First-principles data

Within r²SCAN+rVV10, a Ru atom (in O3Ru; bonded to 3 O, and to Ge of the surface) of reacted RuO4 (split into O2Ru (on Ge and Si), O (on Si) and O (on Ge and Si)) on Si0.5Ge0.5(100), with OH on each dimer's Si and H on its Ge, on alternate sides of the row (coverage 0.82 per nm²) (remark: one random arrangement of the alloy; other products may be lower) is found to have a smallest bonded Ru–O distance of 1.65 angstrom, a maximum bond distance r_max(Ru–O) of 2.22 angstrom, a Ru–Ge(surf) bond length of 2.44 angstrom and a Δz above the uppermost heavy atom of the adsorbate-free surface of 0.0 angstrom.